Computed values

r2SCAN with HSE06 band edges gives the H interstitial (H(i)) in Sr2CrN3 (P-1) (at the allowed chemical potentials that minimize its formation energy) a formation energy with Fermi level in mid gap of 1.10 eV.
r2SCAN+rVV10 with HSE06 band edges gives a Se vacancy (V(Se)) in HgInAsSe (R3m) (at the allowed chemical potentials that minimize its formation energy) (remark: further charges may be stable) a formation energy with Fermi level in mid gap of 0.80 eV.